DFT results

Within r2SCAN ΔSCF on r2SCAN+rVV10 geometries, a C atom (in C4H8O; bonded to 3 H and C) of reacted butanal (inserted into a surface Si-O bond) on amorphous SiO₂ with 4.1 F atoms/nm² (coverage = 0.69/nm2) (remark: not checked against measurements; one small patch, and a learned potential made the glass; the surface is metastable, as it has a lower form; other products may be lower) is found to have a core-level C 1s binding-energy shift (relative to C bonded to 3 H and C in gaseous butanal) of -0.27 eV, an initial-state part of the C 1s shift (relative to C bonded to 3 H and C in gaseous butanal) of 0.31 eV and a final-state (screening) part of the C 1s shift (relative to C bonded to 3 H and C in gaseous butanal) of -0.58 eV.